{"compound": "HfSn4Se10", "space_group": "P-3m1", "method": "optB88-vdW", "m_e* [m_0]": 0.45}
{"compound": "MgSnAsP", "space_group": "#24", "method": "r2SCAN", "m_e* [m_0]": 0.13}
{"compound": "SrYAgSe3", "space_group": "#63", "method": "r2SCAN", "m_e* [m_0]": 0.70}
{"compound": "Rb2ZnCl2Br2", "space_group": "I4/mmm", "method": "SCAN+rVV10", "m_e* [m_0]": 0.48}
{"compound": "Zn4Se3Te", "space_group": "I-42m", "method": "vdW-DF3-opt1", "m_e* [m_0]": 0.08}
{"compound": "AuPbCl3", "space_group": "#6", "method": "optB86b-vdW", "m_e* [m_0]": 0.97}
{"compound": "CdZn2S3", "space_group": "I-4m2", "system": "+0.75% biaxial strain in the (001) plane", "method": "AM05+U", "m_e* [m_0]": 0.17}
{"compound": "Pb2BO3Br", "space_group": "#150", "method": "optB88-vdW", "m_e* [m_0]": 0.91}
{"compound": "Na2LaO6I", "space_group": "#148", "method": "TASK", "m_e* [m_0]": 0.80}
{"compound": "Sc3VO4Br4", "space_group": "#42", "method": "r2SCAN+D3(BJ)", "remark": "doubtful", "m_e* [m_0]": 4.35}
{"compound": "Li4NCl", "space_group": "#166", "system": "-1% (0001) biaxial strain", "method": "GLLB-SC", "m_e* [m_0]": 0.49}
{"compound": "Cs3Au3P2", "space_group": "#166", "method": "PBEsol+D3", "remark": "doubtful", "m_e* [m_0]": 0.46}
{"compound": "RbKPdH2", "space_group": "I4mm", "method": "MGGAC", "m_e* [m_0]": 0.37}
{"compound": "Al6TeO12", "space_group": "#148", "method": "r2SCAN", "m_e* [m_0]": 0.57}
{"compound": "Tl4ICl3", "space_group": "#8", "method": "r2SCAN+rVV10", "m_e* [m_0]": 0.35}
{"compound": "Ga3PAsSb", "space_group": "#8", "method": "HLE17", "m_e* [m_0]": 0.04}
{"compound": "Li2Ca2PAs", "space_group": "#187", "method": "LDA", "m_e* [m_0]": 0.48}
{"compound": "BeZnI2Br2", "space_group": "#5", "method": "TASK", "remark": "doubtful", "m_e* [m_0]": 1.16}
{"compound": "BaMgSe2O6", "space_group": "R-3", "method": "r2SCAN+D3(BJ)", "m_e* [m_0]": 1.64}
{"compound": "LiZn2GaSe4", "space_group": "I-42m", "method": "optB88-vdW", "m_e* [m_0]": 0.14}
{"compound": "Na2AsH", "space_group": "#107", "method": "mTASK", "m_e* [m_0]": 0.53}
{"compound": "MoWO6", "space_group": "Cmm2", "method": "r2SCAN", "remark": "doubtful", "m_e* [m_0]": 0.45}
{"compound": "Al4SbBi3", "space_group": "#215", "method": "HSE12s", "m_e* [m_0]": 0.04}
{"compound": "RbInAsH", "space_group": "P3m1", "method": "HSE06", "m_e* [m_0]": 0.11}
{"compound": "BaMgHfSe4", "space_group": "#125", "method": "r2SCAN", "m_e* [m_0]": 0.78}
{"compound": "Ba2CuO2F", "space_group": "#166", "method": "AM05", "remark": "doubtful", "m_e* [m_0]": 1.26}
{"compound": "InAl3AsSb3", "space_group": "Cm", "method": "TASK", "m_e* [m_0]": 0.23}
{"compound": "CaIn2O4", "space_group": "#227", "method": "PBEsol", "m_e* [m_0]": 0.30}
{"compound": "Ca3PF3", "space_group": "#11", "method": "PBEsol", "m_e* [m_0]": 0.55}
{"compound": "Ba2HFCl2", "space_group": "#115", "method": "AM05", "m_e* [m_0]": 0.59}
{"compound": "SnHgS2", "space_group": "P3m1", "method": "PBEsol", "remark": "doubtful: the gap is so narrow that the bands may be inverted", "m_e* [m_0]": 0.42}
{"compound": "AgAlTe2", "space_group": "#156", "method": "HSE03", "m_e* [m_0]": 0.22}